First-principles data

Task: estimate the DFT-PBEsol result for a (1 1 0) slab of CrFeNiCu [P4mm, tetragonal] (3.4 Å slab).
Answer: work function 4.7 eV

Q: What does DFT-PBE give for a (110) film of LaAu2 (about 8 Å thick, with Zn for the outermost Au)?
A: The density of states within about 0.2 eV of the Fermi level is 0.771 states/eV per atom.